First-principles data

## an As dangling bond (backed by one Al, one Ga and one In) near the interface of Al2O3 on As-terminated In0.5Ga0.5As(001), 1.0 Å into the In0.5Ga0.5As from interface 2, the lower As-terminated (001) face of In0.5Ga0.5As against Al2O3, total charge 0, reaction: As-H + NH3 → As-NH2 + H2
HSE06 + transition-state theory with a kT/h prefactor results
remark: one path at one site in one model; an end point may not be fully relaxed; more than one step, with one saddle converged; not checked against measurements
order of magnitude, log10(k/s⁻¹), of the forward rate with zero-point vibrational energy correction at 125 °C: -14.5
order of magnitude, log10(k/s⁻¹), of the forward rate with zero-point vibrational energy correction at 400 °C: -3.1